Simulation summary

formula & case & theory & remark & initial-state O 1s core-level binding energy shift relative to the O average in the defect-free film [eV] & initial-state oxygen 1s core-electron binding energy minus that of the same atom without the defect [eV] \\
\hline
amorphous indium gallium oxide with an atomic In:Ga ratio of 1:2 & O atom (bonded to 1 In and 2 Ga; 2.72 Å from the defect) at interstitial H (charge -1; as a hydroxyl; nearest metals Ga at 2.4 Å, Ga at 2.5 Å, Ga at 2.5 Å, In at 2.9 Å and Ga at 3.2 Å) & r2SCAN & not checked against measurements; a learned potential made the glass; metals trap two of the electrons, and in HSE06 such forms are almost never as stable as charge +1; without the cell's charged background, about 0.2 eV higher per unit of positive charge; with the core hole its sign may differ & -0.41 & 0.06 \\
Ga2O3 with an amorphous structure & O atom (bonded to 3 Ga; 3.80 Å from the defect) at interstitial H (charge -1; as H on metal; nearest metals Ga at 1.7 Å, Ga at 1.8 Å, Ga at 2.6 Å, Ga at 2.9 Å and Ga at 3.2 Å) & r2SCAN & not checked against measurements; a learned potential made the glass; usually not the lowest form at this charge; without the cell's charged background, about 0.2 eV higher per unit of positive charge; with the core hole its sign may differ & -0.41 & -0.23 \\
amorphous gallium zinc oxide with an atomic Ga:Zn ratio of 1:1 & O atom (bonded to 1 Ga and 3 Zn; 3.12 Å from the defect) at an O vacancy with one H 2.2 Å away (charge -1; as H on metal; the missing O was bonded to 1 Ga and 3 Zn; the metals nearest to the vacant site are Zn at 1.5 Å, Zn at 1.9 Å, Zn at 2.1 Å, Ga at 2.3 Å and Ga at 3.4 Å) & r2SCAN & not checked against measurements; a learned potential made the glass; the structure isn't a minimum in HSE06; metals trap two of the electrons; without the cell's charged background, about 0.2 eV higher per unit of positive charge; with the core hole its sign may differ & -0.05 & 0.04 \\
amorphous phase of InGaZnO4 (270 K/ps quench) & O atom (bonded to 2 In and 1 Ga; 2.90 Å from the defect) at an O vacancy with one H 2.7 Å away (charge -1; as H on metal; the missing O was bonded to 1 In, 1 Ga and 1 Zn; the metals nearest to the vacant site are In at 1.3 Å, Ga at 1.6 Å, Zn at 2.7 Å, In at 3.1 Å and Ga at 3.4 Å) & r2SCAN & not checked against measurements; a learned potential made the glass; metals trap two of the electrons, and in HSE06 such forms are almost never as stable as charge +1; without the cell's charged background, about 0.2 eV higher per unit of positive charge; with the core hole its sign may differ & 0.02 & 0.02 \\
In-Ga-Zn oxide (amorphous, 1:3:6 metal atomic ratio) & O atom (bonded to 1 In and 2 Zn; 3.41 Å from the defect) at interstitial H (charge -1; as a hydroxyl; nearest metals Zn at 2.6 Å, Zn at 2.6 Å, Zn at 2.6 Å, Ga at 2.7 Å and Zn at 2.7 Å) & r2SCAN & not checked against measurements; a learned potential made the glass; metals trap two of the electrons, and in HSE06 such forms are almost never as stable as charge +1; includes a lasting rearrangement of the glass; without the cell's charged background, about 0.2 eV higher per unit of positive charge; with the core hole its sign may differ & -0.49 & -0.34 \\
amorphous In-Ga-Zn oxide (In:Ga:Zn = 3:2:1) & O atom (bonded to 1 In and 2 Ga; 2.68 Å from the defect) at interstitial H (charge +1; as a hydroxyl; nearest metals Ga at 2.4 Å, Zn at 2.5 Å, Ga at 2.8 Å, Zn at 2.9 Å and Ga at 3.1 Å) & r2SCAN & not checked against measurements; a learned potential made the glass; without the cell's charged background, about 0.2 eV higher per unit of positive charge; with the core hole its sign may differ & 0.07 & 0.01 \\
In-Ga-Zn oxide (amorphous, 2:1:1 metal atomic ratio) & O atom (bonded to 1 In, 2 Ga and 1 Zn; 3.08 Å from the defect) at interstitial H (charge +1; as a hydroxyl; nearest metals Ga at 2.3 Å, In at 2.6 Å, In at 2.8 Å, Ga at 3.1 Å and In at 3.2 Å) & r2SCAN & not checked against measurements; a learned potential made the glass; includes a lasting rearrangement of the glass; without the cell's charged background, about 0.2 eV higher per unit of positive charge; with the core hole its sign may differ & 0.82 & -0.10 \\